chalcopyrite CdSnP2 [I-42d] was studied in r2SCAN, where its bulk modulus equals 65 GPa.

Within r2SCAN, Mn5N3 [I4/mmm] is found to have a bulk modulus of 130 GPa.

K₂NaAlH₂F₄ [I4/mmm] was studied in r2SCAN+rVV10, where its bulk modulus equals 48 GPa.

Within r2SCAN, LaSb₃Te₇Se₂ [C222₁] is found to have a bulk modulus of 17 GPa.

Within r2SCAN, ZnBeS₂ [Pna2₁] is found to have a bulk modulus of 87 GPa.

Within r2SCAN, LaAg₃Zn₂ [P6/mmm] is found to have a bulk modulus of 84 GPa.

Within r2SCAN+rVV10, Ge₃Se₂S [P3̄m1] is found to have a bulk modulus of 33 GPa.

SrAl₂Ge₂As₂ [R3̄m] was studied in r2SCAN+rVV10, where its bulk modulus equals 66 GPa.

La₃Lu₅Pd₄ [Pmm2] was studied in r2SCAN, where its bulk modulus equals 49 GPa.

Within r2SCAN, Zn2PdPt2O8 [C2/m] is found to have a bulk modulus of 137 GPa.

Within PBEsol, Ta5VRe4 [P4/mmm] is found to have a bulk modulus of 281 GPa.

Within r2SCAN, GdWN₃ [Pna2₁] is found to have a bulk modulus of 199 GPa.